| Formula | Space group | Functional | Remark | Result | experiment |
|---|---|---|---|---|---|
| In2(BF4)F | P-1 | G0W0 with the Bethe-Salpeter equation (from r²SCAN) | estimated for the indirect exciton, with the direct one at 4.29 eV | calculated G0W0+BSE optical gap 4.12 eV | - |
| Li2TiO3 | Imm2 | G0W0 with the Bethe-Salpeter equation (from r²SCAN) | estimated for the indirect exciton, with the direct one at 4.18 eV | calculated G0W0+BSE optical gap 4.04 eV | - |
| ordered LiGa0.5Al0.5O2 | Pc | G0W0 with the Bethe-Salpeter equation (from r²SCAN) | - | calculated G0W0+BSE optical gap 6.83 eV; lowest direct excitonic transition energy from G₀W₀ and the Bethe–Salpeter equation 6.83 eV; calculated exciton binding energy included in the optical gap 0.65 eV | - |
| CsAuS | Cmcm | G0W0 with the Bethe-Salpeter equation (from r²SCAN) | estimated for the indirect exciton, with the direct one at 3.24 eV | calculated G0W0+BSE optical gap 2.99 eV | - |
| Ca3Lu(BO3)3 | Ama2 | G0W0 with the Bethe-Salpeter equation (from r²SCAN) | - | calculated G0W0+BSE optical gap 6.38 eV; calculated exciton binding energy included in the optical gap 0.65 eV | - |
| CdZnSi2O6 | C2/c | G0W0 with the Bethe-Salpeter equation (from r²SCAN) | - | calculated G0W0+BSE optical gap 5.16 eV; lowest direct excitonic transition energy from G₀W₀ and the Bethe–Salpeter equation 5.16 eV; calculated exciton binding energy included in the optical gap 0.48 eV | - |
| LaF3 | P63/mmc | G0W0 with the Bethe-Salpeter equation (from r²SCAN) | estimated for the indirect exciton, with the direct one at 10.56 eV | calculated G0W0+BSE optical gap 10.39 eV | LaF3 (P-3c1): band gap 9.7 eV |